Calculations on Ca1 In8 La1 Y2 [R3m] with MACE-MPA-0 (machine-learned potential) yield a highest zone-center phonon frequency of the computed cell of 189.5 cm⁻¹ and an excess enthalpy over a mechanical mixture of R3m CaY3In8 and R3m CaLa3In8 of 7.240 meV per atom.
Calculations on Mo substituting for Sc (11-fold site) in Sc6RuTe2 [P31m] (1 in 18) with r²SCAN yield a substitution energy of 2.14 eV.
Calculations on Cl6 Cs1 Li1 Te1 [P312] with HSE03 yield a computed bandgap of 3.72 eV.
Calculations on Cl-site Se (site 3 of 6) in Cl3 Fe1 [P1] (substitution level 1/24) with HSE06+D3(BJ) yield a computed widest DOS gap near the Fermi level E_F of 1.976 eV, a computed energy gap between occupied and unoccupied states of 1.976 eV, a total spin moment m_s of the cell of 1 μ_B and a maximum local spin moment of 3.953 μ_B.
Calculations on neutral H at an interstitial site in Cd3 Pb4 Se1 Te6 [P-1] (vs. pure elements, 28 atoms/cell) with vdW-DF3-opt1 (remark: doubtful: it includes the strain energy of another functional's geometry) yield a formation energy of 1.00 eV.
Calculations on Ag4 Zr1(0 0 1) surface [Immm] (slab thickness = 14.5 Å) with HSE06 (remark: doubtful: it includes the strain energy of another functional's geometry) yield a surface energy σ of 0.78 J/m2.
Calculations on BiAlTe3 [P21/m] with PBEsol yield a unit cell dimension a of 8.168 Å, a lattice parameter b of 4.141 Å, a unit-cell parameter c of 10.71 Å, a mass per unit volume of 5.675 g cm⁻³, a mean distance to the closest neighbouring atom of 2.768 Å and an interaxial angle β in the conventional cell of 91.07 degrees.
Calculations on Y2TeSe [P63/mmc] with r²SCAN yield a computed bandgap of 0.00 eV.
With PBEsol, we obtain for Pt-site Ir in Cr1 P1 Pd1 Pt4 [P4/mmm] (substitution level 1/16) a substitution energy of 0.30 eV.
With r²SCAN, we obtain for Ti-site As (site 2 of 2) in Ni3Ti-type TiPd3 (As doping level: 25%) an electronic DOS in a window of about ±0.4 eV centered on the Fermi energy of 0.488 states/eV per atom.
With vdW-DF, we obtain for Si-site Au in Si1 Ta2 [I4/mcm] (substitution level 1/8) (remark: doubtful: it includes the strain energy of another functional's geometry) a substitution energy of 1.94 eV.
Calculations on a neutral Zr vacancy in Zr2BTe [P63/mmc] (32-atom cell, from the pure elements) with MS-PBEl (remark: doubtful: it includes the strain energy of another functional's geometry) yield a formation energy of 5.30 eV.
Calculations on Pb3SnSe4 [P4/mmm] with MACE-MPA-0 (machine-learned potential) yield an average volume per atom of 29.6 Å^3/atom.
With r2SCAN+SOC, we obtain for MgY2ScC [P4/mmm] an electronic DOS in a window of about ±0.4 eV centered on the Fermi energy of 0.829 states/eV per atom.
With r2SCAN+D3(BJ), we obtain for Ag2 Ca1 Ga1(10-10) surface [R-3m] (slab thickness = 3.9 Å) a surface energy σ of 1.06 J/m2.
Calculations on a two-dimensional (2D) nanosheet of F1 In1 Se1 [C2/m] (layer count 2) with PBEsol+D3(BJ) yield an IP of 6.11 eV.
Calculations on Tl-site Pb in pyrochlore Tl2Pt2O7 (substitution level 1/8) with MACE-MPA-0 (machine-learned potential) yield a substitution energy of -0.88 eV.
Calculations on In1 P1(0 0 1) surface [P4_2/mnm] (slab thickness = 6.2 Å) with HSE06 yield a computed minimum vertical band gap of 1.133 eV. Experiment gives In1 P1 (F-43m) a band gap of 1.3 eV (p-type).
Calculations on As-site Sn in KDP-type H6AsNO4 (substitution level 1/4) with r2SCAN+D3(BJ) (remark: doubtful: it includes the strain energy of another functional's geometry) yield a substitution energy of 2.13 eV.
Calculations on Ag8 Cu1 [P-31m] with HSE03 yield a computed bandgap of 0.00 eV.
Calculations on a neutral Ir-on-Ga antisite in Ir2Zn2Ga [P4/mbm] (30-atom cell) with LDA yield an electronic DOS in a window of about ±0.4 eV centered on the Fermi energy of 0.340 states/eV per atom.
Calculations on a neutral Na vacancy (site 2 of 2) in Na2LiTlCl6 [R3] (40-atom cell) with r2SCAN+D3(BJ)-ATM yield a total spin moment m_s of the cell of 1 μ_B and a maximum local spin moment of 0.064 μ_B.
Calculations on a neutral Au-on-Cu antisite (next to 1 Au, 1 Cu and 6 Sn) in AuCu3Sn2Bi2 [P3m1] (32-atom cell, from the pure elements) with r2SCAN+SOC (remark: doubtful: it includes the strain energy of another functional's geometry) yield a formation energy of -0.31 eV.
Calculations on Cr1 Pd8(1 1 0) surface [I4/mmm] (slab thickness = 11.6 Å) with PBEsol (remark: not the ground state) yield an electronic DOS in a window of about ±0.2 eV centered on the Fermi energy of 1.579 states/eV per atom, a spin polarisation in the vicinity of the Fermi level of 36.00 % and a maximum local spin moment of 2.506 μ_B.
With r²SCAN, we obtain for Pd1 Ta5 [Cmmm] a mass per unit volume of 16.03 g cm⁻³, a mean distance to the closest neighbouring atom of 2.791 Å, a unit cell dimension a of 4.679 Å, a lattice parameter b of 13.52 Å, a unit-cell parameter c of 3.312 Å and an average distance between Ta and its 8 nearest neighbours of 2.830 Å.
Calculations on a neutral Ta-on-Nb antisite (site 2 of 2) in C6 Cr1 Nb2 Ta3 [P3m1] (vs. pure elements, 48 atoms/cell) with HSE06 (remark: doubtful: it includes the strain energy of another functional's geometry) yield a formation energy of -0.12 eV.
Calculations on Ga-site Pb (site 2 of 2) in Ca1 Ga4 O7 [C2/c] (substitution level 1/8) with HSE06 yield a computed widest DOS gap near the Fermi level E_F of 1.449 eV, a computed energy gap between occupied and unoccupied states of 0.984 eV, a total spin moment m_s of the cell of 1 μ_B and a maximum local spin moment of 0.206 μ_B.
With r²SCAN, we obtain for Ag-site Hg in Ag1 Pt1 Sr4 [P4/mmm] (substitution level 1/4) an electronic DOS in a window of about ±0.4 eV centered on the Fermi energy of 0.709 states/eV per atom.
With HSE06, we obtain for a neutral vacant Te site (site 4 of 6) in Ge2 Sn1 Te3 [Cm] (vs. pure elements, 36 atoms/cell) (remark: doubtful: it includes the strain energy of another functional's geometry) a formation energy of 2.63 eV.
Calculations on S-site Bi (site 2 of 3) in Cu1 La3 S7 Si1 [P6_3] (substitution level 1/14) with r2SCAN+D3(BJ)-ATM yield a total spin moment m_s of the cell of 1 μ_B and a maximum local spin moment of 0.226 μ_B.
With PBEsol, we obtain for the (001) surface of Ag3Sn4 [C2/m] (16.6 Å film) a surface energy σ of 0.69 J/m2.
With LDA, we obtain for As4 Ni1 Pd1 Sr2 [Pm] a computed bandgap of 0.00 eV.